Calculated properties

TlAgRe2O8 (C2/m); r²SCAN+rVV10; electron effective mass mn* (density of states) 10 mₑ; Nc at 300 K 8.1e+20 cm^-3; E_CB2 − E_CB1 0.17 eV; mh 16 mₑ; mdh* 23 mₑ; effective DOS Nv (T = 300 K) 2.7e+21 cm^-3
Ra2NiN2 (I4/mmm); DFT-r2SCAN; electron effective mass mn* (density of states) 1.0 mₑ; Nc at 300 K 2.6e+19 cm^-3; ΔE to next CB (same spin) 0.26 eV; mh 11 mₑ; mdh* 14 mₑ; effective DOS Nv (T = 300 K) 1.3e+21 cm^-3
CaCoF5 (C2/m); r²SCAN+U; electron effective mass mn* (density of states) 26 mₑ; Nc at 300 K 3.3e+21 cm^-3; ΔE to next CB (same spin) 0.00 eV; mh 4.3 mₑ; mdh* 13 mₑ; effective DOS Nv (T = 300 K) 1.2e+21 cm^-3
Na6AmO6 (R-3); DFT-r2SCAN; electron effective mass mn* (density of states) 8.7 mₑ; Nc at 300 K 6.4e+20 cm^-3; ΔE to next CB (same spin) 0.77 eV; mh 25 mₑ; mdh* 12 mₑ; effective DOS Nv (T = 300 K) 1.1e+21 cm^-3
PtTi3S8 (R-3m); r²SCAN+rVV10; electron effective mass mn* (density of states) 0.96 mₑ; Nc at 300 K 2.4e+19 cm^-3; E_CB2 − E_CB1 0.00 eV; mh 0.34 mₑ; mdh* 0.90 mₑ; effective DOS Nv (T = 300 K) 2.2e+19 cm^-3
NaMnInCl4 (P21/m); r²SCAN+U+rVV10; electron effective mass mn* (density of states) 2.0 mₑ; Nc at 300 K 7.3e+19 cm^-3; ΔE to next CB (same spin) 0.00 eV; mh 1.7 mₑ; mdh* 3.8 mₑ; effective DOS Nv (T = 300 K) 1.9e+20 cm^-3
SrLuCuSe2S (Cmcm); DFT-r2SCAN; electron effective mass mn* (density of states) 0.56 mₑ; Nc at 300 K 1e+19 cm^-3; E_CB2 − E_CB1 0.52 eV; mh 0.77 mₑ; mdh* 0.87 mₑ; effective DOS Nv (T = 300 K) 2e+19 cm^-3
In2ZrBr2Cl4 (C2/m); r²SCAN+rVV10; electron effective mass mn* (density of states) 3.6 mₑ; Nc at 300 K 1.7e+20 cm^-3; E_CB2 − E_CB1 0.00 eV; mh 0.87 mₑ; mdh* 1.4 mₑ; effective DOS Nv (T = 300 K) 4.2e+19 cm^-3
RbNaReBr6 (P-31c); r²SCAN+rVV10; electron effective mass mn* (density of states) 7.5 mₑ; Nc at 300 K 5.2e+20 cm^-3; ΔE to next CB (same spin) 0.00 eV; mh 7.5 mₑ; mdh* 6.4 mₑ; effective DOS Nv (T = 300 K) 4.1e+20 cm^-3
CaCoNpO6 (P-31c); r²SCAN+U; electron effective mass mn* (density of states) 21 mₑ; Nc at 300 K 2.3e+21 cm^-3; E_CB2 − E_CB1 0.00 eV; mh 3.0 mₑ; mdh* 4.6 mₑ; effective DOS Nv (T = 300 K) 2.4e+20 cm^-3
Cs2OsS4 (P21/m); r²SCAN+rVV10; electron effective mass mn* (density of states) 5.6 mₑ; Nc at 300 K 3.3e+20 cm^-3; ΔE to next CB (same spin) 0.00 eV; mh 13 mₑ; mdh* 11 mₑ; effective DOS Nv (T = 300 K) 8.7e+20 cm^-3
AgCrSnCl6 (P312); r²SCAN+U+rVV10; electron effective mass mn* (density of states) 2.8 mₑ; Nc at 300 K 1.2e+20 cm^-3; ΔE to next CB (same spin) 0.14 eV; mh 1.3 mₑ; mdh* 1.9 mₑ; effective DOS Nv (T = 300 K) 6.7e+19 cm^-3
MoCl5 (P-1); r²SCAN+U+rVV10; electron effective mass mn* (density of states) 3.9 mₑ; Nc at 300 K 1.9e+20 cm^-3; ΔE to next CB (same spin) 0.00 eV; energy offset to the CBM of the other spin channel 0.83 eV; mh 3.8 mₑ; mdh* 3.3 mₑ
Sm3Si6N11 (P4bm); DFT-r2SCAN; electron effective mass mn* (density of states) 4.1 mₑ; Nc at 300 K 2.1e+20 cm^-3; E_CB2 − E_CB1 0.00 eV; mh 1.6 mₑ; mdh* 1.7 mₑ; effective DOS Nv (T = 300 K) 5.5e+19 cm^-3
NbMoO4 (Cmmm); r²SCAN+U; electron effective mass mn* (density of states) 1.1 mₑ; Nc at 300 K 2.8e+19 cm^-3; ΔE to next CB (same spin) 0.72 eV; mh 2.0 mₑ; mdh* 3.5 mₑ; effective DOS Nv (T = 300 K) 1.6e+20 cm^-3
C8H16N2O6 (P21/c); r²SCAN+rVV10; electron effective mass mn* (density of states) 14 mₑ; Nc at 300 K 1.3e+21 cm^-3; E_CB2 − E_CB1 0.00 eV; mh 24 mₑ; mdh* 17 mₑ; effective DOS Nv (T = 300 K) 1.7e+21 cm^-3